Computed values

Crystal; Space group; Case; Theory; Remark; Result
orthorhombic Cs2CdPb; Cmcm; -; HSE06 hybrid DFT; -; theoretical lowest direct bandgap 0.610 eV
AuAgF6; P312; -; DFT (PBEsol); -; theoretical lowest direct bandgap 0.609 eV
ZrSnS2Se2; P-3m1; on the lattice of TiSnS2Se2; PBE0; -; theoretical lowest direct bandgap 2.371 eV
MgHg2ZnTe4; Pmm2; -; B3LYP; -; theoretical lowest direct bandgap 1.395 eV
K2NiF4-type Ca2SiO4; I4/mmm; at 4 GPa; DFT (PBEsol); -; theoretical lowest direct bandgap 5.054 eV
tetragonal MgB2GeN4; I-42m; -; HSE06 hybrid DFT; -; "theoretical lowest direct bandgap 4.510 eV; G_VRH 159.0 GPa; isotropic Young's modulus in the Voigt–Reuss–Hill (VRH) scheme 396.5 GPa; elastic stiffness coefficient c11 384.0 GPa; elastic stiffness coefficient c12 191.1 GPa; elastic stiffness coefficient c13 178.6 GPa"
hexagonal GeHBr3; P63; -; MVS; -; theoretical lowest direct bandgap 4.600 eV
monoclinic Ga8AsP3Sb4; C2; -; PBE0-1/3; -; theoretical lowest direct bandgap 2.605 eV
tetragonal PbGe4S3Te2; I4mm; -; r2SCANh; -; theoretical lowest direct bandgap 0.456 eV
monoclinic Hf3PtS6Se2; C2/m; -; rev-vdW-DF2; -; theoretical lowest direct bandgap 0.672 eV
triclinic C8H6N2O2Te4; P-1; at 1.5 GPa; HISS; doubtful; theoretical lowest direct bandgap 0.244 eV
NbS2H; R3m; -; rVV10; -; theoretical lowest direct bandgap 1.902 eV